Task: estimate the r2SCAN+rVV10 result for Hg3Te2Se (Imm2).
Answer: volume per atom 32.7 A^3/atom

Task: estimate the r2SCAN meta-GGA result for LaSnTaO6 (Pna21).
Answer: volume per atom 13.3 A^3/atom

Task: estimate the r2SCAN meta-GGA result for B3AsO6 (P212121).
Answer: volume per atom 13.2 A^3/atom

Task: estimate the r2SCAN+rVV10 result for MgB3O3(OH)5·5H2O (P-1).
Answer: volume per atom 7.5 A^3/atom

Q: What does r2SCAN+rVV10 give for MgBe3Po2Te2 (P-4m2)?
A: The volume per atom is 26.2 A^3/atom.

Task: estimate the HSE06 hybrid DFT result for LiBe2BO4 (I-42m).
Answer: volume per atom 6.9 A^3/atom

Task: estimate the HSE06 hybrid DFT result for silicon dicarbide (P4_12_12).
Answer: volume per atom 9.1 A^3/atom

Task: estimate the r2SCAN meta-GGA result for Sc5InN5 (P4/mmm).
Answer: volume per atom 12.9 A^3/atom

Q: What does r2SCAN meta-GGA give for Mn32Co31 (Im-3m)?
A: The volume per atom is 11.6 A^3/atom.

Task: estimate the r2SCAN meta-GGA result for Si4N5 (C2/m).
Answer: volume per atom 11.2 A^3/atom

Task: estimate the r2SCAN meta-GGA result for Sc6Hf2N7 (P3m1).
Answer: volume per atom 12.2 A^3/atom

Task: estimate the r2SCAN meta-GGA result for Fe2Ni3Al (P4/mmm).
Answer: volume per atom 11.4 A^3/atom